When the etch step (*N)2HfF2 + HCl(g) → (*N)HfClF2 + *NH (HCl breaking the Hf-N back bond; once the site has reacted with 1 HF; Hf in place of the reacting Si atom; the site also has a dative bond to *NH; the site also has a dative bond to *NH2) on β-phase Si3N4 (0001) surface functionalized with NH2 at 6.0 groups/nm² and NH at 6.0 groups/nm² (cell area 1.50 nm²) is calculated with r2SCAN+rVV10 (remark: not checked against measurements; a proton is already shared or passed in the adsorbed state), the binding energy of the reactant to the surface (negative if bound) is -1.20 eV.
When the band of the symmetric C-H stretch of CH3 bonded to Ru (one mode per cell) at the reacting site after the step InMe3 → InMe2* + Me* on Ru(0001) with hcp-site O at one-quarter-monolayer coverage in a (2×2) arrangement (1.0 nm² surface cell) is calculated with rev-vdW-DF2 (remark: the product may have lower forms), the average bond length for the stretching mode is 1.107 Å.